Simulation summary

HSE06 on r2SCAN+rVV10 geometries gives antipolar orthorhombic (Pbca) ZrO2 with Ca on 3.12% of the cation sites and compensating vacancies on 1.56% of the O sites (clamped to the polar phase's (001) plane at +3% biaxial strain, in its own lowest orientation, one quasi-random Zr31CaO63 cell) (remark: not checked against measurements) a calculated band gap (counting any defect levels) of 5.3 eV. HSE06 on r2SCAN+rVV10 geometries predicts that polar orthorhombic (Pca21) HfO2 with La on 12.5% of the cation sites, Ge on 6.25% of the cation sites and compensating vacancies on 3.12% of the O sites (stress-free, one quasi-random Hf26La4Ge2O62 cell) (remark: not checked against measurements; the polar phase is strongly distorted) has a calculated band gap (counting any defect levels) of 5.4 eV. HSE06 on r2SCAN+rVV10 geometries gives polar orthorhombic (Pca21) ZrO2 with Er on 6.25% of the cation sites and compensating vacancies on 1.56% of the O sites (stress-free, one quasi-random Zr30Er2O63 cell, uniform polarization reversal with oxygen crossing the cation planes, through Pbcm) (remark: 4f levels left out) a calculated band gap (at the transition state) of 4.6 eV. HSE06 on r2SCAN+rVV10 geometries predicts that antipolar orthorhombic (Pbca) Hf0.5Zr0.5O2 doped with 6.25 cat.% Gd, charge-compensated by oxygen vacancies on 1.56% of the O sites (epitaxial constraint: polar phase (001), biaxial strain -3%, orientation of lowest energy for this phase, 1 SQS, Hf15Zr15Gd2O63) (remark: not checked against measurements; 4f levels left out) has a calculated band gap (counting any defect levels) of 5.0 eV.